DFT results

Crystal, Space group, Case, Functional, Result
monoclinic ScLiI4, "C2/m, monoclinic", "two-dimensional (2D) nanosheet, 1-layer-thick film", HSE06+D3, avg. NN distance r_NN 2.882 Å; thickness between the outermost atoms 3.415 Å; lattice parameter along the a axis 4.168 Å; unit-cell edge length b 7.248 Å
Ti4Nb4Mo7Pb, Immm, close pair, r2SCAN+SOC, density of states N(E) averaged over approximately E_F ± 0.4 eV 0.938 states/eV per atom